DFT results

CsK2I3 (I4/mmm) by DFT-PBEsol => Voigt–Reuss–Hill shear modulus 5.18 GPa, Young's modulus (Voigt–Reuss–Hill average) 13.45 GPa, c11 17.61 GPa, c12 12.40 GPa, c13 3.11 GPa, c33 27.13 GPa
Bi4MoWO12 (C2) by PET-OMat-S (machine-learned potential) => Voigt–Reuss–Hill shear modulus 40.47 GPa, Young's modulus (Voigt–Reuss–Hill average) 99.75 GPa, highest Gamma-point phonon wavenumber of the calculated cell 895.7 cm⁻¹, energy relative to the composition-weighted average of Bi2WO6 and Bi2MoO6 in their Aea2 forms 6.884 meV/atom, Poisson's ratio (Hill) 0.232, vL (polycrystal) 3.728 km/s
FePtCu (Imm2) by MACE-MPA-0 (machine-learned potential) => Voigt–Reuss–Hill shear modulus 66.11 GPa, Young's modulus (Voigt–Reuss–Hill average) 177.0 GPa, Poisson's ratio (Hill) 0.339, vL (polycrystal) 4.570 km/s, transverse sound velocity vt of the polycrystalline aggregate 2.257 km/s, Debye temperature ΘD from the average sound velocity 317.5 K
PtSbAs (P2_13) by SevenNet-l3i5 (machine-learned potential) => Voigt–Reuss–Hill shear modulus 34.63 GPa, Young's modulus (Voigt–Reuss–Hill average) 94.16 GPa, c11 163.9 GPa, c12 85.86 GPa, c44 31.98 GPa, Poisson's ratio (Hill) 0.360
Ti2N2O (Cmc2_1) by SevenNet-l3i5 (machine-learned potential) => Voigt–Reuss–Hill shear modulus 20.51 GPa, Young's modulus (Voigt–Reuss–Hill average) 57.42 GPa, Poisson's ratio (Hill) 0.400, vL (polycrystal) 6.668 km/s, transverse sound velocity vt of the polycrystalline aggregate 2.722 km/s, Debye temperature ΘD from the average sound velocity 358.4 K
Nb3V3IrAu (R3) by PET-OMat-S (machine-learned potential) => Voigt–Reuss–Hill shear modulus 76.35 GPa, Young's modulus (Voigt–Reuss–Hill average) 202.7 GPa, highest Gamma-point phonon wavenumber of the calculated cell 305.4 cm⁻¹, energy relative to the composition-weighted average of V6IrAu and Nb6IrAu in their Pm-3 forms 52.90 meV/atom, Poisson's ratio (Hill) 0.327, vL (polycrystal) 5.269 km/s
MoNi5 (Cmmm) by PET-OMat-S (machine-learned potential) => Voigt–Reuss–Hill shear modulus 93.78 GPa, Young's modulus (Voigt–Reuss–Hill average) 245.0 GPa, Poisson's ratio (Hill) 0.306, vL (polycrystal) 5.981 km/s, transverse sound velocity vt of the polycrystalline aggregate 3.161 km/s, Debye temperature ΘD from the average sound velocity 466.3 K
FeCo6Ga3 (P21/m) by SevenNet-l3i5 (machine-learned potential) => Voigt–Reuss–Hill shear modulus 57.01 GPa, Young's modulus (Voigt–Reuss–Hill average) 155.1 GPa, Poisson's ratio (Hill) 0.360, vL (polycrystal) 5.474 km/s, transverse sound velocity vt of the polycrystalline aggregate 2.558 km/s, Debye temperature ΘD from the average sound velocity 376.7 K
Na2MnBr2Cl2 (Pmm2) by DFT-PBEsol => Voigt–Reuss–Hill shear modulus 10.41 GPa, Young's modulus (Voigt–Reuss–Hill average) 26.08 GPa, highest Gamma-point phonon wavenumber of the calculated cell 221.3 cm⁻¹, largest local magnetic moment (spin contribution) 4.463 μB, Poisson's ratio (Hill) 0.253, vL (polycrystal) 3.234 km/s
Ba2SrAg12 (Fmmm) by MACE-MPA-0 (machine-learned potential) => Voigt–Reuss–Hill shear modulus 7.66 GPa, Young's modulus (Voigt–Reuss–Hill average) 21.63 GPa, highest Gamma-point phonon wavenumber of the calculated cell 162.7 cm⁻¹, energy relative to the composition-weighted average of SrAg4 and BaAg4 in their I4/mmm forms 3.576 meV/atom, Poisson's ratio (Hill) 0.411, vL (polycrystal) 2.655 km/s
YLu3S3O4 (Amm2) by MACE-MPA-0 (machine-learned potential) => Voigt–Reuss–Hill shear modulus 37.76 GPa, Young's modulus (Voigt–Reuss–Hill average) 99.85 GPa, highest Gamma-point phonon wavenumber of the calculated cell 503.9 cm⁻¹, energy relative to the composition-weighted average of Y4S3O4 and Lu4S3O4 in their Amm2 forms 4.477 meV/atom, Poisson's ratio (Hill) 0.322, vL (polycrystal) 4.482 km/s
Ca3AuIn3Si2 (P-62m) by PET-MAD-S 1.6 (machine-learned potential) => Voigt–Reuss–Hill shear modulus 38.81 GPa, Young's modulus (Voigt–Reuss–Hill average) 94.98 GPa, c11 104.7 GPa, c12 34.81 GPa, c13 31.45 GPa, c33 110.7 GPa
ordered CdGeP0.5As1.5 (C2) by PET-OMat-S (machine-learned potential) => Voigt–Reuss–Hill shear modulus 27.77 GPa, Young's modulus (Voigt–Reuss–Hill average) 70.96 GPa, Poisson's ratio (Hill) 0.278, vL (polycrystal) 4.212 km/s, transverse sound velocity vt of the polycrystalline aggregate 2.336 km/s, Debye temperature ΘD from the average sound velocity 263.1 K
BaTa2O6 (P-31m) by MACE-MPA-0+D3(BJ) (machine-learned potential) => Voigt–Reuss–Hill shear modulus 40.54 GPa, Young's modulus (Voigt–Reuss–Hill average) 105.9 GPa, c11 218.0 GPa, c12 112.9 GPa, c13 41.99 GPa, c33 95.95 GPa
Al11InSb12 (Cm) by PET-OMAD-S (machine-learned potential) (remark: doubtful: it relaxed to a cell whose proportions differ from the given one's by over 8%) => Voigt–Reuss–Hill shear modulus 23.22 GPa, Young's modulus (Voigt–Reuss–Hill average) 61.15 GPa, highest Gamma-point phonon wavenumber of the calculated cell 241.1 cm⁻¹, energy relative to the composition-weighted average of InSb and AlSb in their Cmcm forms 6.351 meV/atom, Poisson's ratio (Hill) 0.317, vL (polycrystal) 3.918 km/s
Fr2GeP2 (Ibam) by DFT-PBEsol => Voigt–Reuss–Hill shear modulus 7.99 GPa, Young's modulus (Voigt–Reuss–Hill average) 21.00 GPa, Poisson's ratio (Hill) 0.313
Pd4AuCu (P4/mmm) by PET-OMat-S (machine-learned potential) => Voigt–Reuss–Hill shear modulus 37.32 GPa, Young's modulus (Voigt–Reuss–Hill average) 103.6 GPa, c11 216.2 GPa, c12 100.7 GPa, c13 146.9 GPa, c33 169.3 GPa
TiTaAl2C4 (C2/m) by PET-OMat-S (machine-learned potential) => Voigt–Reuss–Hill shear modulus 111.3 GPa, Young's modulus (Voigt–Reuss–Hill average) 283.9 GPa, Poisson's ratio (Hill) 0.276, vL (polycrystal) 7.350 km/s, transverse sound velocity vt of the polycrystalline aggregate 4.088 km/s, Debye temperature ΘD from the average sound velocity 622.7 K
CaZn3Al (I4mm) by PET-MAD-S 1.6 (machine-learned potential) => Voigt–Reuss–Hill shear modulus 25.36 GPa, Young's modulus (Voigt–Reuss–Hill average) 66.76 GPa, c11 110.9 GPa, c12 17.43 GPa, c13 51.63 GPa, c33 81.82 GPa
Ta3W2Mo (P2/m) by EAM (force field) => Voigt–Reuss–Hill shear modulus 99.29 GPa, Young's modulus (Voigt–Reuss–Hill average) 261.6 GPa, Poisson's ratio (Hill) 0.317, vL (polycrystal) 4.732 km/s, transverse sound velocity vt of the polycrystalline aggregate 2.448 km/s, Debye temperature ΘD from the average sound velocity 318.5 K
Ta8Ni (I4/mmm) by EAM (force field) => Voigt–Reuss–Hill shear modulus 54.60 GPa, Young's modulus (Voigt–Reuss–Hill average) 147.9 GPa, c11 198.4 GPa, c12 151.6 GPa, c13 149.5 GPa, c33 235.2 GPa
Rh3Co2Al5 (P2/m) by PET-OMat-S (machine-learned potential) => Voigt–Reuss–Hill shear modulus 92.68 GPa, Young's modulus (Voigt–Reuss–Hill average) 237.6 GPa, highest Gamma-point phonon wavenumber of the calculated cell 389.9 cm⁻¹, Poisson's ratio (Hill) 0.282, vL (polycrystal) 6.471 km/s, transverse sound velocity vt of the polycrystalline aggregate 3.566 km/s
Ti3Pt2NiSi3 (Imm2) by SevenNet-l3i5+D3(BJ) (machine-learned potential) => Voigt–Reuss–Hill shear modulus 50.08 GPa, Young's modulus (Voigt–Reuss–Hill average) 137.5 GPa, Poisson's ratio (Hill) 0.373, vL (polycrystal) 5.564 km/s, transverse sound velocity vt of the polycrystalline aggregate 2.503 km/s, Debye temperature ΘD from the average sound velocity 336.2 K
BiGaO3 (Pmc2_1) by MACE-MPA-0+D3(BJ) (machine-learned potential) => Voigt–Reuss–Hill shear modulus 48.55 GPa, Young's modulus (Voigt–Reuss–Hill average) 123.9 GPa, Poisson's ratio (Hill) 0.276, vL (polycrystal) 4.363 km/s, transverse sound velocity vt of the polycrystalline aggregate 2.426 km/s, Debye temperature ΘD from the average sound velocity 340.8 K
RbLiH2BrCl3 (P1) by PET-MAD-S 1.6 (machine-learned potential) => Voigt–Reuss–Hill shear modulus 6.09 GPa, Young's modulus (Voigt–Reuss–Hill average) 15.74 GPa, highest Gamma-point phonon wavenumber of the calculated cell 1410 cm⁻¹, energy relative to the composition-weighted average of RbLiH2Cl4 and RbLiH2Br4 in their I222 forms -0.525 meV/atom, Poisson's ratio (Hill) 0.292, vL (polycrystal) 2.941 km/s
Sr2Sn3O8 (C2/m) by MACE-MPA-0 (machine-learned potential) => Voigt–Reuss–Hill shear modulus 41.27 GPa, Young's modulus (Voigt–Reuss–Hill average) 108.9 GPa, highest Gamma-point phonon wavenumber of the calculated cell 567.4 cm⁻¹, Poisson's ratio (Hill) 0.319, vL (polycrystal) 5.337 km/s, transverse sound velocity vt of the polycrystalline aggregate 2.750 km/s
KFeCl3 (C2/m) by SevenNet-0 (machine-learned potential) => Voigt–Reuss–Hill shear modulus 4.45 GPa, Young's modulus (Voigt–Reuss–Hill average) 11.75 GPa, Poisson's ratio (Hill) 0.320, vL (polycrystal) 2.686 km/s, transverse sound velocity vt of the polycrystalline aggregate 1.382 km/s, Debye temperature ΘD from the average sound velocity 150.5 K
Sc3SiSe (P21/m) by PET-MAD-S 1.6 (machine-learned potential) => Voigt–Reuss–Hill shear modulus 44.41 GPa, Young's modulus (Voigt–Reuss–Hill average) 110.4 GPa, Poisson's ratio (Hill) 0.243, vL (polycrystal) 5.977 km/s, transverse sound velocity vt of the polycrystalline aggregate 3.482 km/s, Debye temperature ΘD from the average sound velocity 410.8 K
Ti2Pt6Cu3Ag (Cm) by EAM (force field) (remark: doubtful: it relaxed to a cell whose proportions differ from the given one's by over 8%) => Voigt–Reuss–Hill shear modulus 60.28 GPa, Young's modulus (Voigt–Reuss–Hill average) 164.9 GPa, highest Gamma-point phonon wavenumber of the calculated cell 268.9 cm⁻¹, energy relative to the composition-weighted average of TiPt3Ag2 and TiPt3Cu2 in their Cmmm forms 12.64 meV/atom, Poisson's ratio (Hill) 0.368, vL (polycrystal) 4.367 km/s
Ta6W5Ru (Immm) by MACE-MPA-0 (machine-learned potential) => Voigt–Reuss–Hill shear modulus 114.5 GPa, Young's modulus (Voigt–Reuss–Hill average) 305.6 GPa, Poisson's ratio (Hill) 0.335, vL (polycrystal) 5.174 km/s, transverse sound velocity vt of the polycrystalline aggregate 2.577 km/s, Debye temperature ΘD from the average sound velocity 335.4 K
LaBiO2Se (P2_1/m) by DFT-PBEsol => Voigt–Reuss–Hill shear modulus 19.60 GPa, Young's modulus (Voigt–Reuss–Hill average) 54.35 GPa, Poisson's ratio (Hill) 0.387, vL (polycrystal) 3.789 km/s, transverse sound velocity vt of the polycrystalline aggregate 1.630 km/s, Debye temperature ΘD from the average sound velocity 199.8 K
Sc4Y4As4BiSb3 (R3m) by PET-OMat-S (machine-learned potential) => Voigt–Reuss–Hill shear modulus 36.13 GPa, Young's modulus (Voigt–Reuss–Hill average) 91.95 GPa, c11 110.6 GPa, c12 37.44 GPa, c13 52.36 GPa, c33 100.5 GPa